Task: estimate the HSE06 band edges on the r²SCAN+rVV10 line-up result for (0001)-oriented wurtzite Al0.67Sc0.33N between short-circuited titanium-terminated TiN(111) electrodes (8 cation planes thick, ordered alloy with zigzag chains of the rarer cation, rock-salt TiN strained to fit the film, abrupt single-domain model, with Mo in place of the metal of the electrode's first plane at its top interface, polarized away from the top interface) (remark: this method missed its lab check; the electrode is strained by up to 5.6%; an electrode reconstructed).
Answer: electron barrier (interface that the polarization points away from) 1.22 eV, electron barrier (interface that the polarization points toward) 2.04 eV, hole barrier (interface that the polarization points away from) 3.06 eV and hole barrier (interface that the polarization points toward) 2.24 eV

Task: estimate the PBEsol on r²SCAN+rVV10 geometries result for a shorted capacitor of monoclinic (P21/c) ZrO2 (001) between O-ended RuO2(100) electrodes (8 cation planes thick, clamped to the polar phase's lattice, twofold axis a along the polar phase's long axis, rutile RuO2 strained to fit the film, abrupt single-domain model) (remark: the same calculation in HSE06 missed its lab check; an electrode reconstructed).
Answer: electron barrier (mean of both interfaces) 2.15 eV and hole barrier (mean of both interfaces) 1.50 eV